HSE predicts that a neutral As-on-Al antisite (site 4 of 7) in InAl7P6As2 (space group Cm) (32-atom cell) has a theoretical widest DOS gap near the Fermi level EF of 0.332 eV and a theoretical gap between the highest occupied and lowest unoccupied levels of 0.232 eV.
N12-SX predicts that trigonal GST-147 has a theoretical widest DOS gap near the Fermi level EF of 0.548 eV and a theoretical gap between the highest occupied and lowest unoccupied levels of 0.548 eV. Experimentally, GeSb4Te7 (amorphous) has an optical gap of 0.5 eV (film, optical transmission).
HSE predicts that a neutral S vacancy in marcasite FeS2 (space group Pnnm) (24-atom cell) has a theoretical widest DOS gap near the Fermi level EF of 1.359 eV and a theoretical gap between the highest occupied and lowest unoccupied levels of 1.359 eV.
LMBJ predicts that rock-salt tin(II) telluride has a theoretical widest DOS gap near the Fermi level EF of 0.251 eV and a theoretical gap between the highest occupied and lowest unoccupied levels of 0.251 eV. In the lab, it shows a band gap of 0.18 eV.